First-principles data

Calculations on the MoCl4 + Cl⁻ channel of DEA to gaseous MoCl5 with r²SCAN-D4//ωB97X-D3(BJ) (remark: not checked against measurements) yield a thermodynamic threshold energy at 0 K of -1.49 eV. Calculations on the B(OH) + Cl⁻ channel of DEA to gaseous BCl(OH) with r²SCAN-D4//ωB97X-D3(BJ) (remark: not checked against measurements) yield a thermodynamic threshold energy at 0 K of -0.03 eV. With PBE0-D3(BJ)//ωB97X-D3(BJ), we obtain for the gas-phase dissociative electron attachment e⁻ + P(OEt) → P⁻ + OEt (remark: not checked against measurements; a structure keeps a stray imaginary mode) a thermodynamic threshold energy at 0 K of 2.45 eV. Calculations on ion-pair production in the gas phase (e + IrF3Cl → IrF3⁺ + Cl⁻ + e) with CCSD(T)//ωB97X-D3(BJ) (remark: not checked against measurements; includes a large, rough spin-orbit shift; a ground state's spin is unsure) yield a thermodynamic threshold energy at 0 K of 10.13 eV. With ωB97M-V//ωB97X-D3(BJ), we obtain for the gas-phase ion-pair formation e⁻ + ZrCl4(NHMe2) → ZrCl3(NHMe2)⁺ + Cl⁻ + e⁻ (remark: not checked against measurements) a thermodynamic threshold energy at 0 K of 7.09 eV. Calculations on the gas-phase dissociative electron attachment e⁻ + GeH2(PMe3) → GeH(PMe3)⁻ + H with r²SCAN-D4//ωB97X-D3(BJ) (remark: not checked against measurements) yield a thermodynamic threshold energy at 0 K of 2.52 eV. Calculations on Cl⁺ fragment ion production via e⁻ + TaO2Cl → TaO2 + Cl⁺ + 2e⁻ in the gas phase with r²SCAN-D4//ωB97X-D3(BJ) (remark: not checked against measurements) yield a thermodynamic threshold energy at 0 K of 17.61 eV. With r²SCAN-D4//ωB97X-D3(BJ), we obtain for the gas-phase ion-pair formation e⁻ + SbF2 → SbF⁺ + F⁻ + e⁻ (remark: not checked against measurements) a thermodynamic threshold energy at 0 K of 9.98 eV. Calculations on the gas-phase dissociative ionization e⁻ + SiMe → Si⁺ + CH3 + 2 e⁻ with r²SCAN-D4//ωB97X-D3(BJ) (remark: not checked against measurements) yield a thermodynamic threshold energy at 0 K of 11.12 eV. With r²SCAN-D4//ωB97X-D3(BJ), we obtain for the gas-phase ion-pair formation e⁻ + SiCl2(OMe) → SiCl(OMe)⁺ + Cl⁻ + e⁻ (remark: not checked against measurements) a thermodynamic threshold energy at 0 K of 8.27 eV. Calculations on the reaction C2F3Cl(g) + e⁻ → C2F3⁻(g) + Cl(g) (parent molecule: chlorotrifluoroethylene) with B2GP-PLYP-D3(BJ)//ωB97X-D3(BJ) (remark: not checked against measurements) yield a thermodynamic threshold energy at 0 K of 1.77 eV. With r²SCAN-D4//ωB97X-D3(BJ), we obtain for the gas-phase dissociative ionization e⁻ + Ga(NEt2) → Ga + NEt2⁺ (rearranged) + 2 e⁻ (remark: not checked against measurements) a thermodynamic threshold energy at 0 K of 8.23 eV.